Simulation summary

* initially bare α-Al2O3(1-102), after replacing 1.6 O per nm² by 2 Br each, 1.22 nm² cell: r2SCAN+rVV10 (remark: a rebuilt layer, which a real surface needn't reach; from a provisional projection) mean Br-Al ICOHP for added Br bonded to 2 Al -4.08 eV, mean bromine–aluminum bond order (ICOBI) for added bromine bound to 2 Al 0.54